DFT results

DFT-PBEsol run on rhombohedral CoNi3Si4 [R3], neutral Ni-on-Si antisite defect (NiSi) (next to 2 Co, 5 Ni and 6 Si), 32-atom cell finished: electronic DOS in a window of about ±0.4 eV centered on the Fermi energy = 0.358 states/eV per atom
DFT-PBEsol run on trigonal ordered InAs0.25Sb0.75 [P3m1] finished: electronic DOS in a window of about ±0.4 eV centered on the Fermi energy = 0.062 states/eV per atom
r²SCAN-L run on Ti4AuSiN2 [P-6m2] finished: electronic DOS in a window of about ±0.4 eV centered on the Fermi energy = 0.530 states/eV per atom
OFR2 run on rhombohedral Mg3Rh4V [R-3m], Au substitutional on Rh (Au_Rh) (next to 7 Mg, 6 Rh and 1 V), 1 in 16 finished: electronic DOS in a window of about ±0.4 eV centered on the Fermi energy = 0.452 states/eV per atom
DFT-r2SCAN run on NiAu4Cu2 [I4/mmm] finished: electronic DOS in a window of about ±0.4 eV centered on the Fermi energy = 0.429 states/eV per atom
DFT (LDA) run on Ag8PdZnAl2 [P4mm], middle pair finished: electronic DOS in a window of about ±0.4 eV centered on the Fermi energy = 0.294 states/eV per atom
optPBE-vdW run on trigonal FeSi2Zr6 [P31m] finished: electronic DOS in a window of about ±0.4 eV centered on the Fermi energy = 1.054 states/eV per atom
DFT-r2SCAN run on tetragonal AlAu5Cu4 [P4/mmm] finished: electronic DOS in a window of about ±0.4 eV centered on the Fermi energy = 0.274 states/eV per atom